DFT results

[r2SCAN meta-GGA] gallium mononitride, Li-for-Ga substitution adjacent to a Mn-for-Ga substitution, charge -1, Cs symmetry, local vibrational mode: the highest of 7, mostly of atoms other than the defect's Li (remark: may lie within the host's longitudinal optical band): harmonic wavenumber = 765 cm-1, harmonic wavenumber (¹⁵N in place of ¹⁴N at an N 2.19 Å from the defect's Li) = 756 cm-1
[rev-vdW-DF2] α-cristobalite SiO2(101) with 4.9 single silanols per nm², band of the rock of CH3 bonded to Si (mixed with the antisymmetric Si-C stretch of CH3 bonded to Si; the 2nd highest in wavenumber of 3 such; 2 modes per cell) at the reacting site before the step O-SiMe3* + ZrCp(NMe2)3 → O-Zr(C5H5)(NMe2)2* + SiMe3(NMe2) (earlier: SiMe3(NMe2) binds at O-H and loses NMe2 as HNMe2), 1.6 nm² cell (remark: such values missed their lab check in r2SCAN+rVV10): harmonic wavenumber (intensity-weighted mean) = 747 cm-1
[rev-vdW-DF2] hydroxylated monoclinic HfO2(-111), with 2.3 terminal OH and 2.3 bridging OH per nm², band of the C-C stretch of CH3 bonded to C (2 modes per cell) at the reacting site after the step O-H* + AlEt3 → O-AlEt2* + C2H6, 1.3 nm² cell (remark: such values missed their lab check in r2SCAN+rVV10; the product may have lower forms): harmonic wavenumber (intensity-weighted mean) = 984 cm-1